DFT results

Within r2SCAN on r2SCAN+rVV10 geometries, a surface Ti atom (bonded to 5 N, and to O of the adsorbate; 0.2 Å above the adsorbate-free surface's top heavy atom) beside intact adsorbed MeCHO on bare, unpassivated (100) TiN (coverage 0.86 per nm²) is found to have an initial-state Bader charge of Ti (no core hole) of 2.01 e and a Bader charge of Ti with the core hole (hole charge included) of 1.65 e.

A surface Ti atom (bonded to 8 Si, and to 5 C of the adsorbate; 0.5 Å above the adsorbate-free surface's top heavy atom) beside reacted Pt(MeCp)Me3 (split into C3H9Pt (on Si and Ti) and C6H7 (on Ti)) on pristine C54 TiSi₂(001) (coverage 0.64 per nm²) was studied in r2SCAN on r2SCAN+rVV10 geometries (remark: the thin slab distorts; the surface is metastable, as it has a lower form; other products may be lower), where its initial-state Bader charge of Ti (no core hole) equals 1.37 e and its Bader charge of Ti with the core hole (hole charge included) equals 0.98 e.

A Ti atom (bonded to 4 N, and to 2 Si of the surface) of intact adsorbed Ti(NMe2)4 on bare Si(100) in the p(2×2) buckled-dimer reconstruction (coverage 0.85 per nm²) was studied in r2SCAN on r2SCAN+rVV10 geometries (remark: partly dissociated, with a bond stretched by over 18%), where its initial-state Bader charge of Ti (no core hole) equals 1.93 e.

Within DFT-r2SCAN, a Ti atom (bonded to 1 O at 1.78 Å and 5 N at 2.08 to 2.38 Å; bonded to the added O; 0.3 Å outside the electrode's outer plane) at interstitial O (2.0 Å into the amorphous SiO2 from the electrode's outer plane) in a stack of sandwich of non-crystalline SiO₂ between TiN(001) slabs (oxygen content raised by 1.7 atoms per nm²) (remark: one small model of the interface) is found to have a ground-state atoms-in-molecules (AIM) charge on Ti of 2.06 e.

Within r2SCAN+rVV10, Ti adatom on free-standing h-BN monolayer with one 90°-rotated bond (Stone-Wales defect) (where it lands from above) (remark: the atom heals the defect) is found to have a Bader effective charge of Ti, positive for electron loss of 0.92 e, a Hirshfeld spin population of Ti, N↑ − N↓ of 1.89 Bohr magnetons, a total magnetisation of 2 Bohr magnetons, a shortest titanium–nitrogen distance of 2.18 Å and a shortest titanium–boron distance of 2.19 Å.

A Ti atom (bonded to 1 F at 1.98 Å and 5 N at 1.99 to 2.13 Å; bonded to the added F; 0.4 Å into the electrode from the electrode's outer plane) at F on O's site (1.6 Å into the monoclinic HfO2(010) from the electrode's outer plane) in a stack of MIM structure with a monoclinic HfO₂(010) dielectric, TiN(001) electrodes and 7.5 × 10¹⁴ cm⁻² of excess O was studied in DFT-r2SCAN (remark: one small model of the interface), where its ground-state atoms-in-molecules (AIM) charge on Ti equals 2.02 e.

Within DFT-r2SCAN, Ti substituting for Cu at the unstable stacking fault for 1/2[1-10] slip on (110) in Cu (copper) (Fm-3m) is found to have a titanium Bader net charge at the nearest site to the fault plane of 1.39 e, a d_min(Ti–X) at the site nearest the fault plane, X = any neighboring atom of 2.391 Å, a Bader charge on Ti in the bulk-like region far from the fault of 1.38 e, a shortest interatomic distance to Ti at a site far from the fault of 2.565 Å and a relaxation volume at a bulk-like site far from the fault plane of 5.1 Å3.

A Ti atom (bonded to 5 N at 2.07 to 2.20 Å and 1 O at 2.18 Å; in the electrode's outer plane) in a stack of TiN(001)/monoclinic ZrO₂(010)/TiN(001) capacitor was studied in DFT-r2SCAN (remark: one small model of the interface; the stack has a lower, rebuilt form; the stack's own moments are left out), where its ground-state atoms-in-molecules (AIM) charge on Ti equals 1.91 e.

Tungsten-site titanium (TiW) in WN (tungsten mononitride) (Pm-3m) was studied in DFT-r2SCAN, where its QTAIM atomic charge q(Ti) equals 1.70 e, its Ti site moment, m(Ti) equals 0.0 Bohr magnetons, its V_rel equals -0.6 Å3 and its closest Ti-N contact equals 2.06 Å.

A vacancy of O next to a vacancy of Ti in anatase TiO2 (I41/amd) (charge -2, atom: Ti with 5 O at 1.78 to 1.95 Å, 2.2 Å from the defect) was studied in DFT-r2SCAN (remark: HSE06 may give another structure), where its ground-state partial charge on titanium from Bader analysis equals 2.26 e and its shift in the QTAIM atomic charge of Ti from its value in the defect-free crystal equals -0.07 e.

A Ti atom (in C8H23N4Ti; bonded to H and 4 N) of reacted Ti(NMe2)4 (split into C8H23N4Ti (on W) and H (on W)) on bare W(110) (coverage 0.88 per nm²) was studied in r2SCAN on r2SCAN+rVV10 geometries (remark: other products may be lower), where its initial-state Bader charge of Ti (no core hole) equals 1.91 e, its Bader charge of Ti with the core hole (hole charge included) equals 1.53 e and its adsorbate's uptake of Bader electrons in response to core ionisation (overstates the charge transfer) equals 1.08.

A Ti atom (bonded to 6 N at 2.10 to 2.14 Å; 4.2 Å into the electrode from the electrode's outer plane) in a stack of TiN(001)/a-Ta₂O₅/TiN(001) stack was studied in DFT-r2SCAN (remark: one small model of the interface), where its ground-state atoms-in-molecules (AIM) charge on Ti equals 1.82 e.